DFT results

With HSE06 hybrid DFT, we obtain for CsLa2CuS4 (space group Cmcm) a calculated band gap of 1.96 eV.